Calculated properties

amorphous GaZnO_x (Ga/Zn = 1/1), Ga atom (bonded to 4 O; 3.88 Å from the defect) at an O vacancy (charge 0; the missing O was bonded to 1 Ga and 2 Zn; nearest metals Zn at 1.4 Å, Ga at 1.7 Å, Zn at 1.9 Å, Ga at 3.1 Å and Ga at 3.4 Å)
functional: LAK on r2SCAN geometries
remark: such values missed their lab check; a learned potential made the glass
NQCC C_Q for Ga-71: 13.9 MHz

amorphous In-Ga-Zn oxide (In:Ga:Zn = 2:3:1), In atom (bonded to 5 O at 2.05 to 2.36 Å), defect-free, quenched sample 4
functional: HSE06 on r2SCAN geometries
remark: such values missed their lab check, which had only other elements; a learned potential made the glass
¹¹⁵In NMR quadrupolar coupling parameter C_Q: 265 MHz